Computed values

r2SCAN+rVV10 predicts that C18H12CrF6 (space group P-1, #2) has a VB1–VB2 splitting of 1.06 eV.